First-principles data

ωB97M-V/SMD//B3LYP-D4 predicts that the rupture of the Ge–H bond in GeH(GeH$_3$)$_2$-H (a cluster representing germanium) on reaction with H$_2$F$_3$⁻ in aqueous medium (3 more waters included explicitly, 1 mol dm⁻³ etchant, proceeds directly with no adduct) (remark: this method missed its lab check; ωB97M-V's barriers for Ge and SiGe are far above those from measured etch rates) has a Gibbs energy barrier at 25 °C (largest rise from the reactants or any minimum reached first) of 134.6 kJ/mol, a log10 of the Eyring rate per bond in s⁻¹ (25 °C, 1 mol/L of etchant) of -10.8 and a log10 of the second-order Eyring rate constant per bond in L mol⁻¹ s⁻¹ (25 °C, dilute limit) of -10.8.

LAK predicts that CaCuIn$_2$ (Cmcm) (r2SCAN-optimized geometry with lattice parameters a < c < b) has a product ρλ of resistivity and mean free path (constant mean free path, along a) of 16.1 ×10⁻¹⁶ Ω m², a product ρλ of resistivity and mean free path (constant mean free path, along b) of 21.4 ×10⁻¹⁶ Ω m², a product ρλ of resistivity and mean free path (constant mean free path, along c) of 22.6 ×10⁻¹⁶ Ω m² and a product ρλ of resistivity and mean free path (constant mean free path, from the conductivity's mean over directions) of 19.6 ×10⁻¹⁶ Ω m².

ωB97M-V//ωB97X-D3(BJ) predicts that the removal of one chlorine atom from an isolated SnCl$_3$(NSi$_2$H$_6$) molecule to leave SnCl$_2$(NSi$_2$H$_6$) (remark: not checked against measurements) has a bond dissociation energy at 0 K of 3.64 eV.

ωB97M-V/SMD//B3LYP-D4 with no outer waters predicts that [TaO(C$_4$H$_5$O$_4$)(OH)$_2$(H$_2$O)$_2$] in water (distorted octahedral, singlet, ligand bound by 1 carboxyl O, protonated at carboxyl O; ligand, in any protonation state: succinate) has a HOMO energy of -10.728 eV, a LUMO energy (may be a diffuse state) of 0.713 eV, a continuum solvation energy of -189.9 kJ/mol and a dipole moment of 13.68 D.